First-principles data

With PET-OMat-S (machine-learned potential), we obtain for Si₈C₅Ge₃ in Cm a VRH shear modulus G of 85.20 GPa, an E_VRH of 209.3 GPa, a VRH Poisson's ratio of 0.228, a HV (empirical estimate) of 12.87 GPa, a longitudinal sound velocity vl (polycrystalline) of 8.027 km s⁻¹ and a S-wave velocity of the polycrystalline material of 4.763 km s⁻¹.

With PET-OMAD-S (machine-learned potential), we obtain for hcp metallic silver in P6₃/mmc a VRH shear modulus G of 40.89 GPa, an E_VRH of 109.6 GPa, an elastic constant C11 of 174.0 GPa, an elastic constant C12 of 89.49 GPa, an elastic constant C13 of 80.68 GPa and an elastic constant C33 of 183.3 GPa. As measured, Ag (Fm-3m) has a shear modulus of 28 GPa (approximate) and a Young's modulus of 83 GPa (bulk reference value).

Calculations on cubic SrZrO3 in Pm-3m with rev-vdW-DF2 yield a VRH shear modulus G of 94.92 GPa, an E_VRH of 237.5 GPa, an elastic constant C11 of 330.6 GPa, an elastic constant C12 of 73.23 GPa and an elastic constant C44 of 77.30 GPa. Experimentally, SrZrO3 (perovskite, Pnma) has a Young's modulus of 170 GPa.

Calculations on MgZnO₂ in Pmn2₁ with DFT (PBE) yield a VRH shear modulus G of 44.73 GPa and an E_VRH of 119.5 GPa.

Calculations on CuAgCl₂ in P4̄m2 with DFT (PBEsol) yield a VRH shear modulus G of 4.57 GPa, an E_VRH of 13.29 GPa, an elastic constant C11 of 54.59 GPa, an elastic constant C12 of 36.78 GPa and an elastic constant C13 of 50.65 GPa.

Calculations on CaFe2Te4 in Imma with MACE-MPA-0 (machine-learned potential) (remark: doubtful: it relaxed to a cell whose proportions differ from the given one's by over 8%) yield a VRH shear modulus G of 8.99 GPa, an E_VRH of 25.03 GPa, a VRH Poisson's ratio of 0.392, a longitudinal sound velocity vl (polycrystalline) of 3.027 km s⁻¹, a S-wave velocity of the polycrystalline material of 1.277 km s⁻¹ and a θD^el of 140.7 K.

With SevenNet-0 (machine-learned potential), we obtain for Cu2FeSn in Amm2 a VRH shear modulus G of 34.05 GPa and an E_VRH of 93.34 GPa.

Calculations on zinc-blende SiGe in F-43m with DFT (PBEsol) yield a VRH shear modulus G of 56.27 GPa, an E_VRH of 137.3 GPa, an elastic constant C11 of 137.7 GPa, an elastic constant C12 of 53.59 GPa and an elastic constant C44 of 68.40 GPa.